First-principles data

At the r2SCAN meta-GGA level, ScZr2Rh9 (P4/mmm, No. 123) shows a 3d-projected electron count per Sc site in the occupied bands of 1.8, a centroid of the occupied Sc 3d PDOS (E_F = 0) of -2.49 eV, a 4d-projected electron count per Zr site in the occupied bands of 2.9, a centroid of the occupied Zr 4d PDOS (E_F = 0) of -2.97 eV, a 4d-projected electron count per Rh site in the occupied bands of 8.3 and a centroid of the occupied Rh 4d PDOS (E_F = 0) of -2.59 eV.

At the r2SCAN meta-GGA level, La2TiPd3As4 (P-4m2, No. 115) shows an average Bader volume of La of 22.2 Å³, an average Bader volume of Ti of 12.7 Å³, an average Bader volume of Pd of 19.5 Å³ and an average Bader volume of As of 21.3 Å³.

According to r2SCAN meta-GGA, CaCuIn (Pnma, No. 62) has a spectral width of the indefinite-permittivity range of 0.00 eV and an average interband ε₂ between 800 and 2500 nm of 37.

At the r²SCAN+rVV10 level, TiNb4Te8 (P63/mmc, No. 194) shows a 3d-projected electron count per Ti site in the occupied bands of 2.9, a centroid of the occupied Ti 3d PDOS (E_F = 0) of -1.96 eV, a 4d-projected electron count per Nb site in the occupied bands of 4.4, a centroid of the occupied Nb 4d PDOS (E_F = 0) of -2.26 eV, a 5s-projected electron count per Te site in the occupied bands of 1.7 and a centroid of the occupied Te 5s PDOS (E_F = 0) of -11.56 eV.

According to r2SCAN meta-GGA, SrSbS3 (Pnma, No. 62) has a N(E_F) of 0.25 per eV per atom.

At the r2SCAN meta-GGA level, Sc4CoNi2Au (R-3m, No. 166) shows a minimum Sc–Ni interatomic distance of 2.65 Å, a minimum Sc–Co interatomic distance of 2.69 Å and a minimum Sc–Au interatomic distance of 2.83 Å.

At the r2SCAN meta-GGA level, TiTaNb4 (C2/m, No. 12) shows a titanium electric field gradient (V_zz) of -0.61 ×10²¹ V/m², a η_Q(Ti) of 0.39, a Ti quadrupolar coupling constant C_Q (absolute value) of 3.67 MHz, a highest nuclear quadrupole resonance frequency of titanium of 0.774 MHz, a tantalum electric field gradient (V_zz) of 3.81 ×10²¹ V/m² and a η_Q(Ta) of 0.25.

According to r²SCAN+rVV10, SrLaCuTe3 (Pnma) has a strontium electric field gradient (V_zz) of -1.99 ×10²¹ V/m², a η_Q(Sr) of 0.16, a Sr quadrupolar coupling constant C_Q (absolute value) of 14.7 MHz, a highest nuclear quadrupole resonance frequency of strontium of 2.44 MHz, a lanthanum electric field gradient (V_zz) of 1.37 ×10²¹ V/m² and a η_Q(La) of 0.67.

According to r²SCAN+U, SrCa7Mn7TiO24 (R3m, No. 160) has a N_v at 300 K of 1.7e+20 cm⁻³, a separation of the two highest valence bands in the VBM spin channel of 0.00 eV and an absolute VBM↑–VBM↓ separation of 0.05 eV.

At the r2SCAN meta-GGA level, Ca2Ni3Si2 (Pmma, No. 51) shows an average Bader volume of Ca of 14.3 Å³, an average Bader volume of Ni of 15.5 Å³ and an average Bader volume of Si of 22.6 Å³.

According to r2SCAN meta-GGA, Cs5PtAu2 (Pbam) has a 5d-projected local density of states at the Fermi level per eV per platinum atom of 0.042 and a 5d-projected local density of states at the Fermi level per eV per gold atom of 0.007.

At the r2SCAN meta-GGA level, YAu2Al3 (C2/m, No. 12) shows a 4d-projected electron count per Y site in the occupied bands of 2.1, a centroid of the occupied Y 4d PDOS (E_F = 0) of -2.39 eV, a 5d-projected electron count per Au site in the occupied bands of 9.5, a centroid of the occupied Au 5d PDOS (E_F = 0) of -5.91 eV, a 3p-projected electron count per Al site in the occupied bands of 2.4 and a centroid of the occupied Al 3p PDOS (E_F = 0) of -3.76 eV.

At the r2SCAN meta-GGA level, NaCaTiTaO6 (Pc) shows a splitting of the top two valence bands of 0.00 eV.

At the r2SCAN meta-GGA level, Y2Sc5Ni3 (Cmc21, No. 36) shows a mean Bader effective charge Q_B of Y of 1.31 e, a mean Bader effective charge Q_B of Sc of 1.03 e and a mean Bader effective charge Q_B of Ni of -2.59 e.

According to r²SCAN shifted to the HSE06 gap, NZP-type KZr2(AsO4)3 has a static refractive index n(0) of 1.69, an electronic dielectric constant of 2.84, a 589 nm refractive index of 1.71, a birefringence Δn at long wavelengths of 0.018, a birefringence value (Δn) at λ = 589 nm of 0.019 and an Abbe number of 45.

According to r2SCAN meta-GGA, Li7Sn2 (Cmmm, No. 65) has a mean Bader effective charge Q_B of Li of 0.84 e and a mean Bader effective charge Q_B of Sn of -2.96 e.